[r2SCAN+SOC] TlZrF5 in No. 14, conduction electrons: maximum power factor divided by relaxation time at 300 K = 11 ×10¹⁰ W/(m K² s), maximum power factor divided by relaxation time at 600 K = 27 ×10¹⁰ W/(m K² s), maximum power factor divided by relaxation time at 900 K = 37 ×10¹⁰ W/(m K² s)
[r2SCAN] LiHoP4O12 in No. 15 (remark: without LO-TO splitting): ω_max(Γ) = 1326 cm-1
[r2SCAN] RhBO3 in R-3c: rms displacement of Rh along c at 298 K = 0.049 angstrom, root-mean-square displacement of rhodium perpendicular to the c axis at 298 K = 0.043 angstrom, rms displacement of B along c at 298 K = 0.067 angstrom, root-mean-square displacement of boron perpendicular to the c axis at 298 K = 0.056 angstrom, rms displacement of O along c at 298 K = 0.076 angstrom, root-mean-square displacement of oxygen perpendicular to the c axis at 298 K = 0.059 angstrom
[HSE06] Hg3ZnS4 in P-43m: high-frequency dielectric constant = 7.11, refr. index = 2.67, birefringence magnitude = 0.000, R (below Eg) = 0.207, electronic polarizability = 30.6 Å³ per formula unit
[HSE06+SOC] InSbTe3 in No. 160, valence-band holes: largest ratio of power factor to scattering time at 300 K with a thermopower of at least 100 μV/K in magnitude = 3.5 ×10¹⁰ W/(m K² s), largest ratio of power factor to scattering time at 600 K with a thermopower of at least 100 μV/K in magnitude = 23 ×10¹⁰ W/(m K² s)
[r2SCAN] MgZrO3 in No. 161: high-frequency dielectric constant = 4.02, vibrational part of the static dielectric constant = 14.3, refr. index = 2.00, birefringence magnitude = 0.038, R (below Eg) = 0.112, electronic polarizability = 6.88 Å³ per formula unit
[r2SCAN+U] MnTiO3 in No. 161: average phonon frequency of the Mn atoms = 189 cm-1, average phonon frequency of the Ti atoms = 316 cm-1, average phonon frequency of the O atoms = 418 cm-1
[r2SCAN] TlSe-type KInS2 in No. 140 (remark: without LO-TO splitting): ω_max(Γ) = 341 cm-1
[r2SCAN] BaMg2V2O8 in No. 142: vibrational free energy at 50 K = 73 meV/atom, vibrational free energy at 100 K = 72 meV/atom, vibrational free energy at 200 K = 63 meV/atom, vibrational free energy at 298 K = 48 meV/atom, vibrational free energy at 600 K = -34 meV/atom, vibrational free energy at 1000 K = -198 meV/atom
[r2SCAN+rVV10] CaSc2Se4 in No. 10, at 600 K: median group velocity vg of the heat carriers in the direction of maximum thermal conductivity = 1.8 km/s, median relaxation time τ of the heat carriers in the direction of maximum thermal conductivity = 4.7 ps
[r2SCAN+U] MgMnTeO6 in No. 149: computed min. direct gap = 2.84 eV, computed electronic band gap Eg with SOC included = 2.60 eV
[HSE06] LiBF4 in No. 152: high-frequency dielectric constant = 1.66, refr. index = 1.29, birefringence magnitude = 0.003, R (below Eg) = 0.016, electronic polarizability = 3.14 Å³ per formula unit
[r2SCAN+U] Li2UBr6 in No. 12: vibrational free energy at 50 K = 20 meV/atom, vibrational free energy at 100 K = 11 meV/atom, vibrational free energy at 200 K = -19 meV/atom, vibrational free energy at 298 K = -60 meV/atom, vibrational free energy at 600 K = -232 meV/atom, vibrational free energy at 1000 K = -519 meV/atom
[r2SCAN] Y2AgZnAs2O2 in P-4m2, at 300 K: phonon frequency below which 50% of the heat is carried for a grain size of 100 nm = 150 cm-1, phonon frequency below which 90% of the heat is carried for a grain size of 100 nm = 463 cm-1
[r2SCAN+rVV10] WSeS in P-3m1, at 300 K: median heat-carrier MFP = 200 nm, v_median of heat-carrying phonons = 2.8 km/s, median heat-carrier lifetime = 53 ps
[PBEsol] Rh2MnSb in No. 139: current-weighted average electron MFP ⟨ℓ⟩ at 300 K = 14 nm, current spin polarization (majority spin positive) = 71 %
[r2SCAN] SrZn(AsO4)(OH) in No. 19: maximum thickness-shear electromechanical coupling coefficient k² = 1.3 %, max. e31,f (clamped film) = 0.28 C m⁻², maximum piezoelectric energy-harvesting figure of merit (FOM) = 0.94 GPa
[r2SCAN+U] CuMnO3 in No. 2, at 600 K: lattice thermal conductivity = 6.5 W/(m K), isotopically pure lattice thermal conductivity = 6.5 W/(m K), lattice thermal conductivity at a crystallite size of 100 nm = 4.8 W/(m K), thermal diffusivity due to phonons = 1.7 mm²/s, CV = 3.93 MJ/(m³ K), heat-capacity-weighted anharmonic linewidth (% of frequency) = 2.5
[r2SCAN+rVV10] Zn2P2S6 in No. 148, at 300 K: phonon frequency below which 50% of the heat is carried for a grain size of 100 nm = 41 cm-1, phonon frequency below which 90% of the heat is carried for a grain size of 100 nm = 150 cm-1
[HSE06+SOC] Bi8Te9 in No. 166: conductivity-to-relaxation-time ratio (undoped, a direction, 300 K) = 13 ×10¹⁸ per Ω m s, conductivity-to-relaxation-time ratio (undoped, a direction, 600 K) = 16 ×10¹⁸ per Ω m s, conductivity-to-relaxation-time ratio (undoped, a direction, 900 K) = 20 ×10¹⁸ per Ω m s
[HSE06+SOC] Al2TeS2 in No. 109, conduction electrons: Seebeck coefficient α for a doping density of 1e+18/cm³ at 900 K = -706 μV K⁻¹, Seebeck coefficient α for a doping density of 1e+19/cm³ at 900 K = -508 μV K⁻¹, Seebeck coefficient α for a doping density of 1e+20/cm³ at 900 K = -316 μV K⁻¹, Seebeck coefficient α for a doping density of 1e+21/cm³ at 900 K = -142 μV K⁻¹
[r2SCAN] Ca6ZrO8 in Fm-3m, at 600 K: phonon frequency below which 50% of the heat is carried for a grain size of 100 nm = 95 cm-1, phonon frequency below which 90% of the heat is carried for a grain size of 100 nm = 253 cm-1
[r2SCAN] Lu2MnS4 in No. 227, at 300 K: 50% thermal conductivity accumulation frequency = 29 cm-1, 90% thermal conductivity accumulation frequency = 81 cm-1
[r2SCAN] La6IrO12 in No. 148, at 600 K: κL along a in a single 100 nm grain = 1.8 W/(m K), intragrain lattice thermal conductivity along b for a grain size of 100 nm = 1.8 W/(m K), phonon thermal conductivity in the c direction inside one 100 nm grain = 2.0 W/(m K)